crystal	symmetry	method	remark	ΔE<sub>f</sub> [eV atom⁻¹]
HfO6RuSr2	C2/m	DFT-PBE	doubtful: it includes the strain energy of another functional's geometry	-2.6
tetragonal titanium orthosilicate	I-4	optB88-vdW	doubtful: it relaxed to a cell whose proportions differ from the given one's by over 8%	-3.0
tetragonal strontium tin oxide	-	MACE-MPA-0 (machine-learned potential)	-	-2.4
orthorhombic AgIn<sub>3</sub>	Immm	MACE-MPA-0 (machine-learned potential)	doubtful: it relaxed to a cell whose proportions differ from the given one's by over 8%	0.0
orthorhombic AlB<sub>3</sub>As<sub>4</sub>	Imm2	rev-vdW-DF2	-	0.2
AgBiSCl2	Cmcm	PBE+D3	doubtful: it includes the strain energy of another functional's geometry	-0.7
Zn3S2Se	I-4m2	LAK	-	-1.0
rhombohedral NiFBr	R3m	DFT (LDA)	-	-1.0